{"formula": "4H-gold", "xc": "r2SCAN", "density of states within about 0.2 eV of the Fermi energy [states/eV per atom]": 0.273}
{"formula": "NbMo5", "sg": "Cmmm", "case": "-1% biaxial strain in the (001) plane", "xc": "LDA", "density of states within about 0.2 eV of the Fermi energy [states/eV per atom]": 0.563}
{"formula": "hexagonal BiNbTe4", "sg": "P-6m2, #187", "case": "keeping the BiVTe4 lattice", "xc": "PBE+D3(BJ)", "density of states within about 0.2 eV of the Fermi energy [states/eV per atom]": 0.823}
{"formula": "MnP-type NiSi", "sg": "Pnma", "xc": "MS2", "density of states within about 0.2 eV of the Fermi energy [states/eV per atom]": 0.271}
{"formula": "cubic Co2FeAl", "sg": "Fm-3m, #225", "case": "under uniaxial strain of +1.5% in the [001] direction", "xc": "vdW-DF-cx", "remark": "doubtful", "density of states within about 0.2 eV of the Fermi energy [states/eV per atom]": 0.278, "degree of spin polarisation around E_F [%]": 59.46}
{"formula": "hexagonal ScTaNO", "sg": "P-6m2, #187", "xc": "TPSS", "density of states within about 0.2 eV of the Fermi energy [states/eV per atom]": 0.524}
{"formula": "HfNiGe2Si2", "sg": "F222", "xc": "PBEsol", "density of states within about 0.2 eV of the Fermi energy [states/eV per atom]": 0.559}
{"formula": "trigonal Ti2TaCu3", "sg": "P3m1, #156", "case": "pressurized to 5 GPa", "xc": "LDA", "density of states within about 0.2 eV of the Fermi energy [states/eV per atom]": 1.015}